{"compound": "reaction Ru(tmm)(CO)3* → Ru(tmm)(CO)2* + CO* on Ru(0001) precovered with 10.1 O per nm²", "system": "1.59 nm² cell, tmm: trimethylenemethane", "method": "harmonic transition-state theory on r2SCAN+rVV10//rev-vdW-DF2", "remark": "the same calculation in rev-vdW-DF2 missed its lab check on clean surfaces' barriers; may be too fast, as any rise to the separated fragments isn't counted", "log10 of the forward rate constant in s⁻¹ at 200 °C": 10.5, "log10 of the forward rate constant in s⁻¹ at 300 °C": 10.8, "log10 of the forward rate constant in s⁻¹ at 400 °C": 11.1, "log10(sr) at 300 °C, with sr the reactive sticking coefficient without blocking by the layer": 0.0}
{"compound": "the reaction SiH2F2* → SiHF2* + H* on Mo(321)", "method": "harmonic transition-state theory on rev-vdW-DF2", "remark": "this method missed its lab check on barriers; it probably has a faster way to split", "log10 of the forward rate constant in s⁻¹ at 200 °C": 13.0, "log10 of the forward rate constant in s⁻¹ at 300 °C": 13.0, "log10 of the forward rate constant in s⁻¹ at 400 °C": 13.0, "lg(k_rev/s⁻¹) at 300 °C, site-normalised, unit coverages": 6.0, "log10 of the fraction of gas-phase collisions with the surface that lead to reaction at 300 °C": 0.0}